First-principles data

Task: estimate the r2SCAN, over all directions result for ordered Sn<sub>0.5</sub>Ge<sub>0.5</sub>Se (Pmn2<sub>1</sub>).
Answer: electron band mass 0.24 m0

Q: What does TASK give for LuCuO<sub>2</sub> (P6<sub>3</sub>/mmc)?
A: The calculated direct–fundamental bandgap difference (TASK) is 0.03 eV.